Simulation summary

At the r2SCAN+D3(BJ)-ATM+SOC level, tungsten carbide in Fm3̄m shows a density of states within about 0.2 eV of the Fermi level of 0.512 states/eV per atom.

According to DFT-LDA, Cu3Au-type Pt₃Sn (at 4 gigapascals) has a density of states within about 0.2 eV of the Fermi level of 0.284 states/eV per atom and a mean Fermi velocity of 3.252 10⁵ m/s.

According to GGA-PBEsol, TiCoNi₂Al₂ in Amm2 has a density of states within about 0.2 eV of the Fermi level of 0.625 states/eV per atom.

At the GGA-PBE level, PbHg₄Se₅ in I4/mmm (at 3 gigapascals) shows a density of states within about 0.2 eV of the Fermi level of 0.407 states/eV per atom.

At the DFT-LDA level, AuCuSn₂ in Pmma (+4.5% shear, axes [100] and [001]) shows a density of states within about 0.2 eV of the Fermi level of 0.345 states/eV per atom, an energy relative to the unstrained cell of 5.401 meV/atom and a shear stress of 1.888 GPa.

At the DFT-LDA level, Ga₂Pb in P3̄m1 shows a density of states within about 0.2 eV of the Fermi level of 0.379 states/eV per atom and a mean Fermi velocity of 13.42 10⁵ m/s.

At the DFT-LDA level, SnCuO₂ in P4mm shows a density of states within about 0.2 eV of the Fermi level of 0.492 states/eV per atom and a mean Fermi velocity of 3.068 10⁵ m/s.

According to GGA-PBE, WMo₂ in Fmmm has a density of states within about 0.2 eV of the Fermi level of 0.579 states/eV per atom and a mean Fermi velocity of 7.118 10⁵ m/s.

At the GGA-PBEsol level, a nanosheet of TiMoSeTe₃ shows a density of states within about 0.2 eV of the Fermi level of 0.620 states/eV per atom.

According to r2SCAN meta-GGA, Ag in Fm-3m has a density of states within about 0.2 eV of the Fermi level of 0.258 states/eV per atom and a mean Fermi velocity of 14.71 10⁵ m/s.

According to LAK, Zr₅C₂N₃ in R3̄m has a density of states within about 0.2 eV of the Fermi level of 0.225 states/eV per atom.

According to GGA-PBE, HfOs in Pm3̄m (-2% biaxial strain parallel to (111)) has a density of states within about 0.2 eV of the Fermi level of 0.146 states/eV per atom, an energy relative to the unstrained cell of 17.36 meV/atom and a mean in-plane stress, positive in tension of -8.272 GPa.

According to MS2, HfZr₃C₃N in R3m (+2.4% biaxial strain in (0001), no Poisson relaxation) has a density of states within about 0.2 eV of the Fermi level of 0.151 states/eV per atom.

According to r2SCAN meta-GGA, ZrTiGe2 in P4/mmm has a density of states within about 0.2 eV of the Fermi level of 0.236 states/eV per atom and an energy relative to the P-6m2 structure of 34.95 meV/atom.

At the WC level, HgZn2Sn in F-43m (at 1 GPa) shows a density of states within about 0.2 eV of the Fermi level of 0.381 states/eV per atom and a mean Fermi velocity of 11.40 10⁵ m/s.

At the GGA-PBE level, eta-AuSn4 in Ccce (-1.5% biaxial strain in the (001) plane) shows a density of states within about 0.2 eV of the Fermi level of 0.436 states/eV per atom and a mean in-plane stress, positive in tension of -1.126 GPa.